Compound	Space group	Functional	Formation energy from the elements [eV/atom]	experiment
MoNb3W	#63	HSE06	-0.08	-
CdGaScSe2Te2	#5	MACE-MPA-0 (machine-learned potential)	-0.74	-
PdSi2Zr2	#71	AM05	-1.04	-
Ga2In2PSb3	#160	HSE06	-0.24	-
AgAuC2Ir2Lu4	#139	vdW-DF2	-0.68	-
LaNi2Sb2Sr	#164	SevenNet-l3i5 (machine-learned potential)	-0.79	-
AlBGaSb3	#44	LDA	0.15	-
RhTi	#10	PBEsol	-0.76	RhTi (phase not stated): formation enthalpy -143 kJ/mol (calorimetry at 1400 K, high-temperature mixing calorimetry)
Ag5Sc	#216	HSE06	-0.04	-
CsMg2Hg2As3	Pmmm	PET-OMAD-S+D3(BJ) (machine-learned potential)	-0.39	-
BaGaPdSr	#160	PET-MAD-S 1.6 (machine-learned potential)	-0.60	-
B2BaRh2	#139	vdW-DF-cx	-0.49	-